First-principles data

Task: estimate the r2SCAN result for cubic perovskite FeBaO3 (+2.4% biaxial strain in the (111) plane, other dimensions held).
Answer: electronic density of states near the Fermi level (within about 0.2 eV) 0.139 states/eV per atom, near-EF spin polarization 71.60 %, largest local magnetic moment (spin contribution) 3.467 μ_B, strain energy Es 16.41 meV/atom and average in-plane normal stress (+ tensile, − compressive) 8.442 GPa

Task: estimate the HSE12s result for V4N in Cmmm.
Answer: electronic density of states near the Fermi level (within about 0.2 eV) 0.411 states/eV per atom

Task: estimate the r2SCAN result for Nb5W in C2/m, monoclinic (on the lattice of WMo5).
Answer: electronic density of states near the Fermi level (within about 0.2 eV) 1.020 states/eV per atom

Q: What does PBEsol give for Ag2CuIn in F-43m?
A: The electronic density of states near the Fermi level (within about 0.2 eV) is 0.267 states/eV per atom, the average Fermi velocity is 13.18 10⁵ m/s, the intraband plasma frequency ωp (isotropic average) is 8.565 eV, the direction-averaged resistivity scaling figure of merit (ρ0λ) is 8.942 10⁻¹⁶ Ω m², the single-crystal elastic constant C11 is 165.6 GPa and the single-crystal elastic constant C12 is 93.18 GPa.

Task: estimate the HISS result for AgCu in Pm-3m.
Answer: electronic density of states near the Fermi level (within about 0.2 eV) 0.240 states/eV per atom and average Fermi velocity 12.79 10⁵ m/s

Q: What does HSE06 give for AgRh2Zr in P4/mmm, tetragonal?
A: The electronic density of states near the Fermi level (within about 0.2 eV) is 0.508 states/eV per atom, the average Fermi velocity is 4.742 10⁵ m/s, the Hill shear modulus is 86.75 GPa, the Young's modulus E in the Hill approximation is 225.8 GPa, the single-crystal elastic constant C11 is 274.2 GPa and the single-crystal elastic constant C12 is 122.3 GPa.

Q: What does r²SCAN+D3(BJ)-ATM+SOC give for Al2TaTi3C2 in P3m1, trigonal (on the lattice of Ti3TaIn2C2)?
A: The electronic density of states near the Fermi level (within about 0.2 eV) is 0.356 states/eV per atom.

Q: What does PBEsol+SOC give for Dy2CN2O2 in P-3m1, trigonal (on the lattice of La2CN2O2)?
A: The electronic density of states near the Fermi level (within about 0.2 eV) is 2.000 states/eV per atom, the largest local magnetic moment (spin contribution) is 4.720 μ_B and the magnitude of the largest atomic orbital magnetic moment is 2.655 μ_B.